Simulation summary

antipolar Pbca phase of HfO₂ with Gd substituted on 6.25% of the cation sites and 1.56% of the O sites vacant for charge compensation, εxx = εyy = +3% referred to the polar phase's (001) plane, this phase's own lowest-energy orientation, one SQS realization, Hf₃₀Gd₂O₆₃ by r2SCAN+rVV10 (remark: not checked against measurements) => ΔE vs. polar Pca21 film -29.0 meV per formula unit
InAl3As4 (P-43m), Fe on Al's site, an ordered alloy by r2SCAN => number of unpaired electrons (q = 0) 5, number of unpaired electrons (q = -1) 4, local magnetic moment on the Fe atom in charge state 0, within its PAW sphere 3.63 Bohr magnetons, local magnetic moment on the Fe atom in charge state -1, within its PAW sphere 3.31 Bohr magnetons
intermediate in the gas-phase formation of Sn(C₂H₅)₂ and Zn(C₂H₅)Cl from Sn(C₂H₅)Cl and Zn(C₂H₅)₂ via ligand exchange, singlet, containing both reactant and product bonds, off the reaction pathway by PBE0-D3(BJ)//ωB97X-D3(BJ) (remark: not checked against measurements) => relative enthalpy at 298 K (vs. separated reactants) -62.7 kJ/mol
reaction between surface-bound Ta(CH₃O)₄(NH) and one hydrogen adatom to give Ta(CH₃O)₃(NH) and CH₃OH, both adsorbed, on the N-terminated (101̄1) face of epsilon-phase TaN by harmonic transition-state theory on optB88-vdW//rev-vdW-DF2 (remark: the same calculation in rev-vdW-DF2 missed its lab check on barriers; only an estimate, as no saddle converged) => log10 of the site-normalized forward rate constant in s⁻¹ at unit coverages, 200 °C 2.9, log10 of the site-normalized forward rate constant in s⁻¹ at unit coverages, 300 °C 5.2, log10 of the site-normalized forward rate constant in s⁻¹ at unit coverages, 400 °C 6.8, log10 of the reverse rate constant in s⁻¹ at 300 °C, per site at unit coverages 10.5
nitrogen vacancy near the SiO₂/GaN(11̄00) interface, 1.7 Å inside the GaN layer from interface no. 1, 4-fold Ga coordination by TASK (remark: one site in one model; one charge is only metastable; includes a wider rearrangement of the stack; the same calculation in HSE06 missed its lab check) => trap energy ET − EV for the -1/-2 transition, with respect to the GaN valence band 3.73 eV
near-interfacial V_O defect with one F atom added, a-La₂O₃ on a-SiO₂, in the amorphous La₂O₃, 1.8 Å away from interface 1 by HSE06 (remark: one site in one model; not checked against measurements) => energy required to remove the F atom to a free neutral atom at fixed defect charge 0 7.12 eV
4H-silicon carbide, boron on the carbon site next to boron on the silicon site, 4H polytype, charge 0, on the C site with 4 Si at 1.89 Å and the Si site with 4 C at 1.89 to 1.90 Å, atom: B with 3 C at 1.64 to 1.65 Å, part of the defect by r2SCAN ΔSCF (remark: such values missed their lab check, which had only other elements) => B 1s core-level shift with respect to B_Si in the -1 charge state 0.88 eV, initial-state component of the B 1s XPS chemical shift, referenced to boron substituting for silicon in the -1 charge state 0.90 eV, final-state screening term in ΔEB(B 1s) relative to B_Si(q = -1) -0.02 eV
amorphous In₂O₃ (a-In₂O₃), O atom (neighbours In at 2.20 Å (which has 6 O), In at 2.21 Å (6 O), In at 2.23 Å (6 O), In at 2.31 Å (6 O)), quenched, defect-free, sample ID 6, 1 eV broadening applied, energy calibrant: measured ZnO peak by LAK with a full core hole on r2SCAN geometries (remark: such values missed their lab check; a learned potential made the glass) => leading-edge position of the O K-edge XAS at σ_abs = 0.25 Mb 531.36 eV, center of gravity of the O K-edge absorption from 528 to 548 eV 538.14 eV, location of the 1st of 3 maxima in the O K-edge absorption cross-section 533.8 eV, O K-edge photoabsorption peak location (no. 2 of 3) 537.5 eV, energy of the 3rd of 3 peaks in the O K-edge XAS spectrum 544.7 eV
(Sr, W):ZrO₂, antipolar orthorhombic Pbca, Sr/(all cations) = 6.25%, W/(all cations) = 6.25%, stress-free, Zr₂₈Sr₂W₂O₆₄ SQS supercell, one configuration by HSE06 on r2SCAN+rVV10 geometries (remark: not checked against measurements) => calculated electronic band gap (counting any defect levels) 3.9 eV
In-Zn-O in the amorphous phase (In:Zn at. ratio 2:1), Zn atom (bonded to 4 O; to 5 O without the defect; 2.87 Å from the defect) at interstitial H (charge -1; as H on metal; nearest metals In at 1.8 Å, In at 2.0 Å, Zn at 2.9 Å, Zn at 3.1 Å and In at 3.4 Å) by r2SCAN (remark: such values missed their lab check; a learned potential made the glass; usually not the lowest form at this charge; the sign means little, as η is near 1) => ⁶⁷Zn NMR quadrupolar coupling parameter C_Q -23.1 MHz, η (EFG) 0.99
a shorted capacitor of wurtzite Al0.67Sc0.33N (0001) between W(110) electrodes, 8 cation planes thick, ordered alloy with zigzag chains of the rarer cation, bcc W strained to fit the film, abrupt single-domain model, with 1/3 N removed for each outermost cation at its top interface, at the top electrode by TASK on r2SCAN+rVV10 geometries (remark: the same calculation in r2SCAN+rVV10 missed its lab check; includes any change in the interface's bonding) => Φn(P away from electrode) − Φn(P toward electrode) -0.20 eV
gaseous AsMe2(NEtMe)⁺, doublet, cation of: (ethylmethylamino)dimethylarsine by ωB97X-D3(BJ) => Hirshfeld charge of the arsenic atom 0.42 e, Hirshfeld charge on each CH3 ligand 0.10 e, Hirshfeld charge on the NEtMe ligand 0.38 e, net Hirshfeld spin population at the As site 0.31, spin population (Hirshfeld) of each Me ligand 0.06, Hirshfeld ρ_spin(NEtMe) 0.56
Pca2_1 Hf₀.₅Zr₀.₅O₂ (111) slab in vacuum (6 cation layers), polar axis c, Hf and Zr in alternate planes, with 1 × (OH⁻ added on the positive face and H⁺ added on the negative face), doped with 1 Ti for Hf per 45 Å² cell, dopants in the outermost cation layer at the polarization's positive face by r2SCAN+rVV10 (remark: not checked against measurements) => mean doping-induced bond-vector change in cation layer 1 from the positive polar face 0.16 Å, mean doping-induced bond-vector change in cation layer 2 from the positive polar face 0.03 Å, mean doping-induced bond-vector change in cation layer 3 from the positive polar face 0.01 Å, mean doping-induced bond-vector change in cation layer 4 from the positive polar face 0.00 Å, mean doping-induced bond-vector change in cation layer 5 from the positive polar face 0.00 Å, mean doping-induced bond-vector change in cation layer 6 from the positive polar face 0.00 Å
SiO₂(101) (α-cristobalite, 4.9 single silanols/nm²), band of the O-H stretch of hydrogen-bonded OH bonded to Hf and Si (one mode per cell) at the reacting site before the step O-HfCl3* + H2 → O-HfHCl2* + HCl (earlier: HfCl4 binds at O-H and loses Cl as HCl), 1.6 nm² surface cell by HSE06-D3(BJ) => d_avg of the bonds involved in the stretching mode 0.971 Å
bare hexagonal La₂O₃(0001) surface, surface O atom (bonded to 3 La, and to C of the adsorbate; 0.4 Å above the adsorbate-free surface's top heavy atom) beside intact adsorbed hexafluoroacetylacetone (enol), adsorbed at an areal density of 0.83/nm² by HSE06 ΔSCF on r2SCAN+rVV10 geometries (remark: its lab check passed, but had no case like this; the substrate's O line converged slowly; a little less sure, as it converged slowly) => O 1s binding energy shift relative to the substrate peak 2.66 eV
gaseous ZrCl4(SMe2), name: tetrachloro(dimethyl sulfide)zirconium by binary-encounter-Bethe (BEB) theory on G0W0 levels//ωB97X-D3(BJ) (remark: not checked against measurements) => Maxwellian electron-impact ionization rate coefficient at Te = 2 eV 5.6e-16 m³/s, Maxwellian electron-impact ionization rate coefficient at Te = 3 eV 5.3e-15 m³/s, Maxwellian electron-impact ionization rate coefficient at Te = 5 eV 3.8e-14 m³/s, Maxwellian electron-impact ionization rate coefficient at Te = 10 eV 2e-13 m³/s